Calculated properties

Cu substituting for Nb (Cu<sub>Nb</sub>) in ferroelectric lithium niobate (R3c) was studied in DFT (r2SCAN) (remark: the spin is unsure), where its Cu site-projected magnetic moment inside the PAW augmentation sphere, defect charge +2 equals 0.92 Bohr magnetons, its Cu site-projected magnetic moment inside the PAW augmentation sphere, defect charge -2 equals 0.97 Bohr magnetons and its Cu site-projected magnetic moment inside the PAW augmentation sphere, defect charge -3 equals 0.68 Bohr magnetons.